Formula	Case	Theory	Remark	Result
(101) face of alpha-cristobalite SiO2 carrying 4.9 hydroxyls per square nanometre as single silanols	Cl atom (bonded to Al; accepting an H bond from O; one of 2 alike) of intact adsorbed AlCl3, coverage 0.61 per nm²	HSE06 ΔSCF on r2SCAN+rVV10 geometries	its lab check passed, but had no case like this	Cl 2p3/2 BE (vs. E_vac of the adsorbate-free surface, one-point calibration to experiment) 205.01 eV
clean Cu(111) surface	Cl atom (in Al2Cl5; bonded to Al, and to Cu of the surface; one of 2 alike) of reacted Al2Cl6 (split into Al2Cl5 (on Cu) and Cl (on Cu)), coverage 1.14 per nm²	r2SCAN ΔSCF on r2SCAN+rVV10 geometries	its lab check passed, but had no case like this; other products may be lower	Fermi-referenced Cl 2p3/2 XPS binding energy calibrated to a single measured peak 198.52 eV
clean AlN(10-10)	Cl atom (bonded to 2 Al of the surface) of reacted AlCl3 (split into AlCl2 (on Al and N) and Cl (on Al)), coverage 1.08 per nm²	r2SCAN ΔSCF on r2SCAN+rVV10 geometries	its lab check passed, but had no case like this; other products may be lower	Cl 2p3/2 BE (vs. E_vac of the adsorbate-free surface, one-point calibration to experiment) 203.72 eV
α-Al2O3(1-102) after hydroxylation, with 4.1 OH/nm² in terminal and 4.1 OH/nm² in bridging positions	Cl atom (in Cl3Hf; bonded to Hf, and to Al of the surface; accepting an H bond from O; one of 2 alike) of the adsorbed product of the step O-H* + HfCl4 → O-HfCl3* + HCl, coverage 0.82 per nm²	HSE06 ΔSCF on r2SCAN+rVV10 geometries	its lab check passed, but had no case like this; the product may have lower forms	Cl 2p3/2 BE (vs. E_vac of the adsorbate-free surface, one-point calibration to experiment) 204.16 eV
Si(100)-(2×1) with the dangling bond of every dimer atom saturated by one H	Cl atom (bonded to Ta; Cl-Ta 2.25 Å) of intact adsorbed TaCl5, coverage 0.85 per nm²	HSE06 ΔSCF on r2SCAN+rVV10 geometries	its lab check passed, but had no case like this	Cl 2p3/2 BE (vs. E_vac of the adsorbate-free surface, one-point calibration to experiment) 204.62 eV
clean Ru(0001) surface	Cl atom (bonded to 3 Ru of the surface; one of 3 alike) of reacted MoOCl4 (split into ClMoO (on Ru) and 3 × Cl (on Ru)), coverage 0.99 per nm²	RPBE ΔSCF on r2SCAN+rVV10 geometries	its lab check passed, but had no case like this; other products may be lower	Fermi-referenced Cl 2p3/2 XPS binding energy calibrated to a single measured peak 198.91 eV
clean RuAl(110)	Cl atom (bonded to Sn, and to Ru of the surface; Cl-Sn 2.73 Å, Cl-surface Ru 2.48 Å) of intact adsorbed SnCl4, coverage 1.00 per nm²	PBEsol ΔSCF on r2SCAN+rVV10 geometries	its lab check passed, but had no case like this; partly dissociated, with a bond stretched by over 18%; at best metastable, as a reacted form is lower	Fermi-referenced Cl 2p3/2 XPS binding energy calibrated to a single measured peak 198.02 eV
clean (-111)-oriented monoclinic HfO2 surface	Cl atom (bonded to B) of intact adsorbed BCl3, coverage 0.76 per nm²	PBEsol ΔSCF on r2SCAN+rVV10 geometries	its lab check passed, but had no case like this	Cl 2p3/2 BE (vs. E_vac of the adsorbate-free surface, one-point calibration to experiment) 204.31 eV
gaseous thionyl chloride (SOCl2)	Cl atom (bonded to S; one of 2 alike), isolated molecule	r2SCAN ΔSCF on r2SCAN+rVV10 geometries	-	Cl 2p3/2 binding energy (referenced to the vacuum level, calibrated to one measured line) 206.42 eV; chemical shift ΔE_b of the chlorine 2p3/2 binding energy relative to chlorine bonded to hydrogen in HCl vapour -0.97 eV; Cl 2p3/2 initial-state shift vs. H-bound Cl in HCl(g) 0.60 eV; screening contribution to the Cl 2p3/2 binding energy shift with respect to Cl bound to H in gaseous HCl -1.57 eV
pristine NiSi(010) in the Pnma setting with b as the smallest lattice parameter	Cl atom (in Cl4Mo; bonded to Mo, and to Si of the surface; one of 2 alike) of reacted MoCl5 (split into Cl4Mo (on Ni and Si) and Cl (on Si)), coverage 0.89 per nm²	PBEsol ΔSCF on r2SCAN+rVV10 geometries	its lab check passed, but had no case like this; the thin slab distorts; the surface is metastable, as it has a lower form; other products may be lower	Fermi-referenced Cl 2p3/2 XPS binding energy calibrated to a single measured peak 199.03 eV
pristine (10-10)-oriented slab of wurtzite-phase ZnO	Cl atom (bonded to 2 Zn of the surface; one of 2 alike) of the adsorbed product of the step HfCl3* → HfCl2* + Cl* (earlier: HfCl4 dissociates at its bond to Cl), coverage 0.75 per nm²	PBEsol ΔSCF on r2SCAN+rVV10 geometries	its lab check passed, but had no case like this; the product may have lower forms	Cl 2p3/2 BE (vs. E_vac of the adsorbate-free surface, one-point calibration to experiment) 204.23 eV
Ir(111), with a quarter layer of O in fcc hollows (2×2)	Cl atom (in a molecule with no bond to the surface; bonded to 2 F) of intact adsorbed ClF3, coverage 0.98 per nm²	RPBE ΔSCF on r2SCAN+rVV10 geometries	its lab check passed, but had no case like this; partly dissociated, with a bond stretched by over 18%; at best metastable, as a reacted form is lower; a charge-transfer final state, so the main line may lie higher	Fermi-referenced Cl 2p3/2 XPS binding energy calibrated to a single measured peak 201.02 eV
β-Si3N4(0001) with 6.0 NH2 and 6.0 NH per nm²	Cl atom (no bond to the surface; accepting 5 H bonds from N) of reacted HCl (split into Cl (with no bond to the surface) and H (on N)), coverage 0.67 per nm²	r2SCAN ΔSCF on r2SCAN+rVV10 geometries	its lab check passed, but had no case like this; other products may be lower	Cl 2p3/2 BE (vs. E_vac of the adsorbate-free surface, one-point calibration to experiment) 201.35 eV
clean Ge(100)-p(2×2) surface with asymmetric dimers	Cl atom (in Cl3Hf; bonded to Hf; Cl-Hf 2.30 Å) of the adsorbed product of the step HfCl4 → HfCl3* + Cl*, coverage 0.78 per nm²	r2SCAN ΔSCF on r2SCAN+rVV10 geometries	its lab check passed, but had no case like this; the product may have lower forms; less sure, as electrons probably drifted into a level that the hole pulls down	Cl 2p3/2 BE (vs. E_vac of the adsorbate-free surface, one-point calibration to experiment) 204.32 eV
amorphous InGaZnO4 with 6.9 OH per nm²	Cl atom (bonded to Ta; Cl-Ta 2.29 Å; one of 2 alike) of intact adsorbed TaCl5, coverage 0.86 per nm²	HSE06 ΔSCF on r2SCAN+rVV10 geometries	its lab check passed, but had no case like this; one small patch, and a learned potential made the glass; the surface is metastable, as it has a lower form; at best metastable, as a reacted form is lower; a bond of the surface opens	Cl 2p3/2 BE (vs. E_vac of the adsorbate-free surface, one-point calibration to experiment) 204.03 eV
clean MgO(100)	Cl atom (bonded to Si, and to Mg of the surface; one of 4 alike) of intact adsorbed SiCl4, coverage 0.71 per nm²	HSE06 ΔSCF on r2SCAN+rVV10 geometries	its lab check passed, but had no case like this; a bond of the surface opens	Cl 2p3/2 BE (vs. E_vac of the adsorbate-free surface, one-point calibration to experiment) 203.83 eV
bare Mo(110)	Cl atom (bonded to 3 Mo of the surface) of the adsorbed product of the step HfCl4 → HfCl3* + Cl*, coverage 0.89 per nm²	r2SCAN ΔSCF on r2SCAN+rVV10 geometries	its lab check passed, but had no case like this; the product may have lower forms	Fermi-referenced Cl 2p3/2 XPS binding energy calibrated to a single measured peak 199.38 eV
clean Co(0001) surface	Cl atom (bonded to 3 Co of the surface) of reacted SiHCl3 (split into Cl2Si (on Co), H (on Co) and Cl (on Co)), coverage 1.19 per nm²	PBEsol ΔSCF on r2SCAN+rVV10 geometries	its lab check passed, but had no case like this; other products may be lower	Fermi-referenced Cl 2p3/2 XPS binding energy calibrated to a single measured peak 198.67 eV
clean Rh(111) surface	Cl atom (bonded to 3 Rh of the surface) of reacted BCl3 (split into BCl2 (on Rh) and Cl (on Rh)), coverage 1.01 per nm²	PBEsol ΔSCF on r2SCAN+rVV10 geometries	its lab check passed, but had no case like this; other products may be lower	Fermi-referenced Cl 2p3/2 XPS binding energy calibrated to a single measured peak 198.77 eV
clean W(110) surface	Cl atom (in Cl3Hf; bonded to Hf) of the adsorbed product of the step HfCl4 → HfCl3* + Cl*, coverage 0.88 per nm²	PBEsol ΔSCF on r2SCAN+rVV10 geometries	its lab check passed, but had no case like this; the product may have lower forms; a charge-transfer final state, so the main line may lie higher	Fermi-referenced Cl 2p3/2 XPS binding energy calibrated to a single measured peak 198.81 eV